Calculated properties

TiZrMg2O6 (R3), periodic 1/1 multilayer
functional: r2SCAN meta-GGA
remark: doubtful
average electron effective mass: 2.43 m_0

ZnMgSe2 (Cmmm), periodic 1/1 multilayer
functional: HSE06 hybrid DFT
average electron effective mass: 0.18 m_0

MnWO4 (Cmcm)
functional: r2SCAN meta-GGA
remark: not the ground state; doubtful
average electron effective mass: 1.21 m_0

Yb2NaKSe4 (P-6m2), periodic 1/1 multilayer
functional: r²SCAN-L
average electron effective mass: 0.55 m_0

WMoN4 (P-6m2), periodic 1/1 multilayer
functional: optB86b-vdW
average electron effective mass: 0.93 m_0

SnPb3Se2S2 (Pmm2), periodic 1/1 multilayer
functional: mBJ
remark: doubtful
average electron effective mass: 0.27 m_0

MgBaO4 (C2)
functional: DFT (PBEsol)
average electron effective mass: 1.45 m_0

Ba2OTe (P4/nmm)
functional: GAM
average electron effective mass: 0.41 m_0

AlScAg2O4 (P2/c), periodic 2/2 multilayer
functional: DFT (PBEsol)
average electron effective mass: 0.53 m_0

zinc cyanamide (R-3m)
functional: rVV10
average electron effective mass: 0.63 m_0

Cu3KCsRbP2 (R-3m), periodic 2/2 multilayer
functional: HSE06 hybrid DFT
average electron effective mass: 0.48 m_0

Li3AgH4S4 (P2)
functional: rSCAN
average electron effective mass: 0.46 m_0